First-principles data

GaTe, two-dimensional structure by GGA-PBE => unit cell dimension a 4.175 Å, lattice parameter b 23.84 Å, average nearest-neighbor distance 2.580 Å, height difference Δz between the highest and lowest atoms 5.452 Å